Formula & System & Theory & Remark & C 1s core-electron binding energy shift (ΔCEBE) relative to C bound to 2 O and C in an isolated AcOH molecule [eV] \\
\hline
dried a-SiO2 slab with a free OH coverage of 1.4 nm⁻² and strained Si exposed at the surface & C atom (in C2H3O2; bonded to 2 O and C) of reacted acetic acid (split into C2H3O2 (on Si) and H (on O)), at a coverage of 0.69/nm² & PBEsol ΔSCF on r²SCAN+rVV10 geometries & not checked against measurements; one small patch, and a learned potential made the glass; the surface is metastable, as it has a lower form; other products may be lower; less sure, as electrons probably drifted into a level that the hole pulls down & -0.13 \\